compound  symmetry  functional  remark  formation energy [eV/atom]
tetragonal AuInS2  I-42d  HSE  -  -0.4
rhombohedral In2NSb  R3m  vdW-DF3-opt2  doubtful: it includes the strain energy of another functional's geometry  0.1